rhombohedral lanthanum indium oxide (LaInO$_{3}$) (#167) by r2SCAN shifted to the HSE06 gap → refractive index at 589 nm (across c) 2.12, refractive index at 589 nm (along c) 2.02
YMnCrO5 (P21/c, monoclinic) by r2SCAN+U → magnetisation 0.80 T
FeNi4Ru (P-1), 99Ru Mössbauer spectrum by r²SCAN → isomer shift against Ru metal (Ru) 0.06 mm/s, quadrupole coupling (Ru) -0.33 mm/s, field gradient Vzz (Ru) -4.29 ×10²¹ V/m², field gradient's asymmetry (Ru) 0.59
rhombohedral Sc$_{8}$CN$_{3}$ (#166) by r²SCAN → plasma frequency 3.32 eV, rms Fermi velocity 3.47 ×10⁵ m/s, resistivity times mean free path 15.6 ×10⁻¹⁶ Ω m², lowest plasma frequency 1.81 eV, highest plasma frequency 3.86 eV, resistivity times mean free path along best axis 11.5 ×10⁻¹⁶ Ω m²